- hydroxylated monoclinic HfO2(-111), with 2.3 terminal OH and 2.3 bridging OH per nm², Cl atom (in Cl5W; bonded to W; Cl-W 2.28 Å; one of 2 alike) of reacted WCl6 (split into Cl5W (on Hf and O) and Cl (on Hf)), coverage 0.76 per nm²: r²SCAN ΔSCF on r²SCAN+rVV10 geometries (remark: its lab check passed, but had no case like this; other products may be lower; less sure, as electrons probably drifted into a level that the hole pulls down) Cl 2p3/2 core ionization energy (relative to the vacuum level of the surface with no adsorbate, calibrated using one experimental peak) 204.38 eV